Calculated properties

Calculations on orthorhombic Ga4IrPtSr2 in Amm2 (-1.5% biaxial strain in the (001) plane) with PET-MAD-S 1.6 (machine-learned potential) yield a strain energy per atom of 4.538 meV atom⁻¹ and an average in-plane stress (σxx + σyy)/2 (tensile > 0) of -2.241 GPa.
With PET-OMat-S (machine-learned potential), we obtain for rhombohedral AgRu3Y2 in R-3m a min. optical phonon freq. at Γ (imag. as negative) of 69.99 cm⁻¹.
Calculations on rhombohedral BiCo2O6Sb in R-3 with DFT (r2SCAN) yield a density of 6.899 g cm⁻³, an average nearest-neighbour interatomic distance of 2.045 Å, a unit-cell parameter a of 5.280 Å, a cell length c of 16.29 Å and a mean distance d_avg of the 3 nearest atoms from the Co site of 2.037 Å.
Calculations on C10H6S2 in P-1 (at 1.5 GPa) with DFT (r2SCAN) yield a me* of 1.36 m₀.
With DFT (PBEsol), we obtain for monoclinic CNS2Y4 in P2/m (-0.8% biaxial strain in the (001) plane) a density of states within about 0.2 eV of the Fermi energy of 0.211 states/eV per atom, a strain energy per atom of 1.791 meV atom⁻¹ and an average in-plane stress (σxx + σyy)/2 (tensile > 0) of -2.018 GPa.
Calculations on tetragonal Cu2InY2 in P4/mbm with DFT (PBEsol) yield a cell volume per atom of 20.4 Å^3/atom.
With SevenNet-0 (machine-learned potential), we obtain for rhombohedral CdSeSn in R3m (remark: doubtful: it relaxed to a cell whose proportions differ from the given one's by over 8%; without LO-TO splitting) a highest phonon wavenumber at q = 0 (without LO–TO splitting) of 209 cm⁻¹.
With HSE06+D3, we obtain for triclinic C22H24S2 in P-1 a me* of 4.16 m₀.
With evGW0@PBEsol, we obtain for monoclinic BaCa4O6Sr in C2/m a theoretical minimum direct band gap of 5.146 eV.
Calculations on trigonal Mg2PbSe2SnTe2 in P3m1 (-3% biaxial strain in the (0001) plane) with hybrid DFT (HSE06) yield a photon energy at which the absorption coefficient reaches 10 μm⁻¹ of 2.714 eV, a R(589 nm) of 27.41 %, a n at 589 nm of 3.197, a k at 589 nm of 0.000, a n at 193 nm of 1.509 and a k at 193 nm of 1.713.
Calculations on a 2D sheet of MoS3TeW (+1.6% biaxial strain in its plane) with DFT (PBEsol) yield a theoretical minimum direct band gap of 1.392 eV.
Calculations on tetragonal AsMgRb in P4/nmm with DFT (r2SCAN) yield a directional harmonic mean hole mass ⟨1/mh*⟩⁻¹ of 0.655 m₀, an arithmetic mean of the Voigt and Reuss shear moduli of 17.65 GPa, a Hill Young's modulus EH of 43.36 GPa, a second-order elastic constant C11 of 68.08 GPa and a second-order elastic constant C12 of 8.62 GPa.
With DFT (r2SCAN), we obtain for trigonal O6SrTeZr in P312 a directional harmonic mean hole mass ⟨1/mh*⟩⁻¹ of 5.276 m₀ and a median photon energy hν for optical transitions of 9.662 eV.
With DFT (PBEsol), we obtain for hexagonal AlN2Nb3 in P63/mmc a cell volume per atom of 12.9 Å^3/atom.
Calculations on rhombohedral AsLi3S3Te in R3m with DFT (PBEsol) yield a second-order elastic constant C13 of 6.43 GPa, a second-order elastic constant C33 of 9.60 GPa, a second-order elastic constant C44 of 6.24 GPa, an isotropic Poisson ratio (VRH) of 0.281, a longitudinal sound velocity vl (polycrystalline) of 2.527 km/s and a transverse wave speed cT in a polycrystalline solid of 1.395 km/s.
Calculations on hexagonal BPt4U in P6/mmm with MACE-MPA-0 (machine-learned potential) (remark: without LO-TO splitting) yield a highest phonon wavenumber at q = 0 (without LO–TO splitting) of 568 cm⁻¹.